We ran ωB97X-D3(BJ) on the gas-phase ligand exchange Ir(Me-amd)(CO)2 + Si2H6 → IrH(CO)2 + CH3NC(CH3)N(CH3)SiH2SiH3 (Me-amd: N,N'-dimethylacetamidinate) and found that its newly formed Ir–H bond distance in product 1 is 1.54 Å, its first-product Mayer bond order for the newly created Ir–H bond is 0.97, its Hirshfeld atomic charge of iridium in product 1 is -0.01 e, its new Si–N bond length in the second product is 1.77 Å, its second-product Mayer bond order for the newly created Si–N bond is 1.12 and its Hirshfeld net atomic charge on the silicon atom at the site of reaction in the second product is 0.25 e.